Calculated properties

## As3 Ge1 (space group R-3m, no. 166), temperature: 300, bands: hse06, doping: 20
r²SCAN's bands fitted to HSE06's (with spin-orbit coupling) results
Eg used (HSE06+SOC, < 0 for band overlap): -0.38 eV

## Al1 As1 Si6 (space group P3m1, no. 156)
r²SCAN's bands fitted to HSE06's (with spin-orbit coupling) results
Eg used (HSE06+SOC, < 0 for band overlap): 0.13 eV

## Hf1 Te1 (space group P-6m2, no. 187)
r²SCAN's bands fitted to HSE06's (with spin-orbit coupling) results
Eg used (HSE06+SOC, < 0 for band overlap): -0.13 eV

## I1 Sb1 Te1 (space group R-3, no. 148), temperature: 600, bands: hse06, doping: 21
r²SCAN's bands fitted to HSE06's (with spin-orbit coupling) results
Eg used (HSE06+SOC, < 0 for band overlap): 0.86 eV

## Bi2 Ca1 Sn1 (space group I-42d, no. 122), temperature: 300, bands: hse06, doping: 20
r²SCAN's bands fitted to HSE06's (with spin-orbit coupling) results
Eg used (HSE06+SOC, < 0 for band overlap): 0.17 eV

## Li3Ti8Co3Ni6Sn8 (space group R3m), temperature: 600, bands: hse06, doping: 21
r²SCAN's bands fitted to HSE06's (with spin-orbit coupling) results
Eg used (HSE06+SOC, < 0 for band overlap): 0.63 eV

## As1 Au1 Si1 (space group R-3, no. 148), temperature: 600, bands: hse06, doping: 21
r²SCAN's bands fitted to HSE06's (with spin-orbit coupling) results
Eg used (HSE06+SOC, < 0 for band overlap): 0.96 eV

## Bi2 Mg1 Te4 (space group R-3m, no. 166), temperature: 300, bands: hse06, doping: 19
r²SCAN's bands fitted to HSE06's (with spin-orbit coupling) results
Eg used (HSE06+SOC, < 0 for band overlap): 0.16 eV